compound & space group & measured & theory & remark & result \\
\hline
LiMnSe₂ & I4₁/amd & - & r2SCAN meta-GGA & - & highest magnetic moment on any atom 3.95 μB; volume magnetization μ_0M 0.61 T; unsigned degree of spin polarisation at E_F 100 %; energy by which FM order is favored over the best competing order 24 meV per magnetic atom \\
KCrHfS₄ & P2/m & - & r2SCAN meta-GGA & - & highest magnetic moment on any atom 2.78 μB; volume magnetization μ_0M 0.00 T; energy by which FM order is favored over the best competing order -9 meV per magnetic atom \\
CaY3Co2 & P3m1 & - & r2SCAN meta-GGA & - & highest magnetic moment on any atom 1.56 μB; volume magnetization μ_0M 0.00 T; unsigned degree of spin polarisation at E_F 0.0 %; energy by which FM order is favored over the best competing order -10 meV per magnetic atom \\
Fe2Ge & Pbcm & - & r2SCAN meta-GGA & - & highest magnetic moment on any atom 2.79 μB; volume magnetization μ_0M 1.53 T; unsigned degree of spin polarisation at E_F 58 %; energy by which FM order is favored over the best competing order 26 meV per magnetic atom \\
La₉Sn₃C₂ & P3̄m1 & - & GGA-PBEsol & the magnetic order is undecided & highest magnetic moment on any atom 0.04 μB; volume magnetization μ_0M 0.03 T; unsigned degree of spin polarisation at E_F 2 % \\
cerium disilicide & I4₁/amd & - & r2SCAN meta-GGA & the magnetic order is undecided & highest magnetic moment on any atom 0.81 μB; volume magnetization μ_0M 0.17 T; unsigned degree of spin polarisation at E_F 14 %; energy by which FM order is favored over the best competing order 2 meV per magnetic atom \\
LiCo₂FeO₄ & I4̄2m & - & r2SCAN+U & - & highest magnetic moment on any atom 3.71 μB; volume magnetization μ_0M 0.13 T; energy by which FM order is favored over the best competing order -140 meV per magnetic atom \\
Li₂MnP₂ & I4̄2d & - & r2SCAN meta-GGA & - & highest magnetic moment on any atom 3.04 μB; volume magnetization μ_0M 0.38 T; unsigned degree of spin polarisation at E_F 100 %; energy by which FM order is favored over the best competing order 52 meV per magnetic atom \\
ThBeAl & P6̄m2 & - & r2SCAN meta-GGA & - & highest magnetic moment on any atom 0.14 μB; volume magnetization μ_0M 0.11 T; unsigned degree of spin polarisation at E_F 0.0 % \\
CaLuBe2B2 & P-6m2 & - & r2SCAN meta-GGA & - & highest magnetic moment on any atom 0.05 μB; volume magnetization μ_0M 0.03 T; unsigned degree of spin polarisation at E_F 21 %; energy by which FM order is favored over the best competing order 13 meV per magnetic atom \\
CsAgF₃ & I4/mcm & - & r2SCAN meta-GGA & - & highest magnetic moment on any atom 0.42 μB; volume magnetization μ_0M 0.00 T; energy by which FM order is favored over the best competing order -26 meV per magnetic atom \\
Li₂TiVO₄ & P2/m & - & r2SCAN+U & the magnetic order is undecided & highest magnetic moment on any atom 1.93 μB; volume magnetization μ_0M 0.00 T; energy by which FM order is favored over the best competing order -58 meV per magnetic atom \\
MoFe₂B₄ & Immm & - & r2SCAN meta-GGA & - & highest magnetic moment on any atom 1.92 μB; volume magnetization μ_0M 0.00 T; unsigned degree of spin polarisation at E_F 0.0 %; energy by which FM order is favored over the best competing order -86 meV per magnetic atom \\
NiMnO₂ & Fd3̄m & - & r2SCAN+U & - & highest magnetic moment on any atom 4.20 μB; volume magnetization μ_0M 0.00 T; energy by which FM order is favored over the best competing order -94 meV per magnetic atom \\
Li₂AgUO₄ & I4/mmm & - & r2SCAN+U & - & highest magnetic moment on any atom 0.83 μB; volume magnetization μ_0M 0.00 T; energy by which FM order is favored over the best competing order -2.4 meV per magnetic atom \\
RbFeSe2 & Immm & RbFeSe2 (C2/c): ordered moment = 2.66 μB (for Fe, moment perpendicular to chain) & r2SCAN+rVV10 & - & highest magnetic moment on any atom 3.30 μB; volume magnetization μ_0M 0.00 T; energy by which FM order is favored over the best competing order -504 meV per magnetic atom \\